Within DFT (r2SCAN), InSnF₄ (P-1) is found to have an n-type DOS effective mass of 3.8 m_0, an effective conduction band density of states (300 K) of 1.8e+20 per cm³, an energy separation to the next conduction band of 0.78 eV, a hole mass of 1.4 m_0, an effective hole mass for density of states calculations of 1.8 m_0 and an effective density of states at the valence band edge at 300 K of 6.1e+19 per cm³.
LiInSnSe₄ (I-4) was studied in r²SCAN+rVV10, where its n-type DOS effective mass equals 0.26 m_0, its effective conduction band density of states (300 K) equals 3.3e+18 per cm³, its energy separation to the next conduction band equals 1.24 eV, its hole mass equals 1.2 m_0, its effective hole mass for density of states calculations equals 2.3 m_0 and its effective density of states at the valence band edge at 300 K equals 8.5e+19 per cm³.
Cs₃As₂Cl₉ (P-3m1) was studied in r²SCAN+rVV10, where its n-type DOS effective mass equals 1.8 m_0, its effective conduction band density of states (300 K) equals 5.8e+19 per cm³, its energy separation to the next conduction band equals 0.09 eV, its hole mass equals 1.1 m_0, its effective hole mass for density of states calculations equals 1.4 m_0 and its effective density of states at the valence band edge at 300 K equals 4.1e+19 per cm³.
VO₂F (P2₁2₁2₁) was studied in DFT (r2SCAN), where its n-type DOS effective mass equals 13 m_0, its effective conduction band density of states (300 K) equals 1.2e+21 per cm³, its energy separation to the next conduction band equals 0.00 eV, its hole mass equals 2.9 m_0, its effective hole mass for density of states calculations equals 10 m_0 and its effective density of states at the valence band edge at 300 K equals 8.4e+20 per cm³.
Within DFT (r2SCAN), Sm₃CuSiS₇ (P6₃) is found to have an n-type DOS effective mass of 1.3 m_0, an effective conduction band density of states (300 K) of 3.5e+19 per cm³, an energy separation to the next conduction band of 0.56 eV, a hole mass of 1.7 m_0, an effective hole mass for density of states calculations of 2.8 m_0 and an effective density of states at the valence band edge at 300 K of 1.2e+20 per cm³.
Within DFT (r2SCAN), CeTh₃S₈ (I4/mmm) is found to have an n-type DOS effective mass of 24 m_0, an effective conduction band density of states (300 K) of 2.9e+21 per cm³, an energy separation to the next conduction band of 0.00 eV, a hole mass of 0.74 m_0, an effective hole mass for density of states calculations of 3.5 m_0 and an effective density of states at the valence band edge at 300 K of 1.6e+20 per cm³.
Within DFT (r2SCAN), Ba₂NiH₆ (Cmce) is found to have an n-type DOS effective mass of 1.5 m_0, an effective conduction band density of states (300 K) of 4.5e+19 per cm³, an energy separation to the next conduction band of 0.00 eV, a hole mass of 1.5 m_0, an effective hole mass for density of states calculations of 16 m_0 and an effective density of states at the valence band edge at 300 K of 1.6e+21 per cm³.
Within r²SCAN+U, CoFePaO6 (P42nm) is found to have an n-type DOS effective mass of 2.1 m_0, an effective conduction band density of states (300 K) of 7.5e+19 per cm³, an E(next same-spin CB) − E(lowest CB) of 0.00 eV, an energy of the opposite-spin conduction band minimum above the CBM of 0.67 eV, a hole mass of 1.4 m_0 and an effective hole mass for density of states calculations of 2.5 m_0.
double perovskite La₂ZnMnO₆ was studied in r²SCAN+U, where its n-type DOS effective mass equals 3.3 m_0, its effective conduction band density of states (300 K) equals 1.5e+20 per cm³, its E(next same-spin CB) − E(lowest CB) equals 0.00 eV, its hole mass equals 1.6 m_0, its effective hole mass for density of states calculations equals 1.7 m_0 and its effective density of states at the valence band edge at 300 K equals 5.7e+19 per cm³.
Within DFT (r2SCAN), Ca4Ta2O9 (P-3c1) is found to have an n-type DOS effective mass of 9.0 m_0, an effective conduction band density of states (300 K) of 6.7e+20 per cm³, an energy separation to the next conduction band of 0.00 eV, a hole mass of 26 m_0, an effective hole mass for density of states calculations of 17 m_0 and an effective density of states at the valence band edge at 300 K of 1.7e+21 per cm³.
CsLi₂I₃ (P-4m2) was studied in r²SCAN+rVV10, where its n-type DOS effective mass equals 0.63 m_0, its effective conduction band density of states (300 K) equals 1.3e+19 per cm³, its energy separation to the next conduction band equals 0.09 eV, its hole mass equals 2.9 m_0, its effective hole mass for density of states calculations equals 12 m_0 and its effective density of states at the valence band edge at 300 K equals 1.1e+21 per cm³.
Cs2NaFe(CN)6 (P21/c) was studied in DFT (r2SCAN), where its n-type DOS effective mass equals 9.3 m_0, its effective conduction band density of states (300 K) equals 7.1e+20 per cm³, its E(next same-spin CB) − E(lowest CB) equals 0.00 eV, its energy of the opposite-spin conduction band minimum above the CBM equals 3.22 eV, its hole mass equals 16 m_0 and its effective hole mass for density of states calculations equals 8.1 m_0.